Task: estimate the HSEsol+SOC result for tetragonal BaAuInGe2 [I4mm] (on the lattice of BaAuAlGe2).
Answer: theoretical VBM–CBM gap 0.00 eV

Q: What does HSE06+D3(BJ) give for Hg3SbAs2P3 [P31m]?
A: The theoretical VBM–CBM gap is 0.00 eV.

Q: What does r²SCAN50+SOC give for monoclinic Zn6Se5O [Pm]?
A: The theoretical VBM–CBM gap is 3.57 eV.

Q: What does RS-DDH give for triclinic As2OSeS [P1] (remark: doubtful: the cells may differ in a second way, such as a distortion that only some of them made, so their differences needn't come from the stated change)?
A: The theoretical VBM–CBM gap is 2.70 eV.

Task: estimate the HSE06 result for cubic CsYbCl3 (+0.8% uniaxial strain along [110]).
Answer: theoretical VBM–CBM gap 3.16 eV

Q: What does rev-vdW-DF2 give for rhombohedral ordered Si0.25Ge0.75 [R3m]?
A: The theoretical VBM–CBM gap is 0.27 eV.

Q: What does MN12-SX give for La2PdZnO6 [R-3]?
A: The theoretical VBM–CBM gap is 3.55 eV.

Q: What does HLE17 give for SrV2O6 [C2/m] (at 6 GPa)?
A: The theoretical VBM–CBM gap is 2.35 eV.

Task: estimate the HSE06 result for orthorhombic ordered Ga0.75Al0.25P0.25As0.75 [Pmm2] (+1.5% biaxial strain in the (001) plane, other dimensions held).
Answer: theoretical VBM–CBM gap 1.71 eV

Task: estimate the PBEsol result for tetragonal ordered GaP0.25As0.25Sb0.5 [I-4] (on the lattice of In4PAsSb2).
Answer: theoretical VBM–CBM gap 0.00 eV

Task: estimate the MS2 result for tetragonal ScRhAu2 [P4/mmm] (-3% uniaxial strain along [110]).
Answer: theoretical VBM–CBM gap 0.00 eV

Q: What does DD-RSH-CAM give for NaAgF2 [P21/m]?
A: The theoretical VBM–CBM gap is 5.48 eV.

Task: estimate the HSE03 result for ZrZnCuIn [F-43m].
Answer: theoretical VBM–CBM gap 0.00 eV

Task: estimate the PBEsol result for hexagonal Y2In [P6_3/mmc] (+2.4% uniaxial strain along [1-100], other dimensions held).
Answer: theoretical VBM–CBM gap 0.00 eV

Task: estimate the HSE06 result for chalcostibite copper antimony disulfide [Pnma] (-2.4% uniaxial strain along [010], other dimensions held).
Answer: theoretical VBM–CBM gap 1.74 eV
Measurements on CuSbS2 (Pnma) find a band gap of 1.5 eV (direct, p-type).

Q: What does PBEsol give for trigonal Ba3FeNb2O9 [P-3m1]?
A: The theoretical VBM–CBM gap is 0.00 eV.

Task: estimate the PBEsol result for monoclinic Li2AcInSe3S [Cm].
Answer: theoretical VBM–CBM gap 1.83 eV

Q: What does r²SCAN+rVV10 give for rhombohedral ScZn2SbO6 [R3]?
A: The theoretical VBM–CBM gap is 3.36 eV.

Q: What does AM05 give for NaCl-type lanthanum monoselenide?
A: The theoretical VBM–CBM gap is 0.00 eV.
Experiment gives it a band gap of 0 eV (NaCl type, a metal, no gap).

Q: What does r²SCAN-L give for tetragonal YRu2P2 [I4/mmm] (+2.25% shear strain between [100] and [001])?
A: The theoretical VBM–CBM gap is 0.00 eV.

Q: What does LDA give for tetragonal BaNiPF [P4/nmm] (-1.6% biaxial strain in the (001) plane)?
A: The theoretical VBM–CBM gap is 0.00 eV.

Q: What does GW (G₀W₀@PBE) give for tetragonal ordered Sc0.5Al0.5N [P-4m2] (at 4.5 GPa)?
A: The theoretical VBM–CBM gap is 3.11 eV.

Q: What does HISS give for trigonal ordered NbS0.75Se1.25 [P3m1] (+2.4% uniaxial strain along [1-100])?
A: The theoretical VBM–CBM gap is 0.00 eV.

Task: estimate the HSE06 result for tetragonal Sr2TiPtO6 [I4/m].
Answer: theoretical VBM–CBM gap 2.64 eV

Q: What does HSE06 give for rhombohedral ordered CoPSe0.25S0.75 [R3] (+2.4% biaxial strain in the (10-10) plane, other dimensions held)?
A: The theoretical VBM–CBM gap is 1.82 eV.

Q: What does PBEsol give for rhombohedral NiPtO3 [R-3]?
A: The theoretical VBM–CBM gap is 0.86 eV.

Q: What does WC give for monoclinic CsAgAsCl6 [C2] (+0.5% uniaxial strain along [001])?
A: The theoretical VBM–CBM gap is 0.00 eV.

Task: estimate the HSE06 result for orthorhombic ordered LaZn0.5Cd0.5 [Pmm2].
Answer: theoretical VBM–CBM gap 0.00 eV

Task: estimate the PBEsol result for ScNi4Cd [F-43m] (on the lattice of ScNi4Zn).
Answer: theoretical VBM–CBM gap 0.00 eV

Task: estimate the HSE12 result for rhombohedral In3Ga3AlP7 [R3m].
Answer: theoretical VBM–CBM gap 2.08 eV

Q: What does PBEsol give for ScRhZn4 [F-43m] (+2.4% uniaxial strain along [001])?
A: The theoretical VBM–CBM gap is 0.34 eV.

Q: What does evGW0@r²SCAN give for orthorhombic silicon carbide [Imm2] (at 5 GPa)?
A: The theoretical VBM–CBM gap is 1.32 eV.
In experiments on SiC (phase not stated) at ambient pressure, the band gap is 2.3 eV (298 K, one of two polymorphs).